- hexagonal Sn₃Sb₄ (space group P6₃/m), at 4.5 gigapascals: GGA-PBEsol calculated band gap 0.00 eV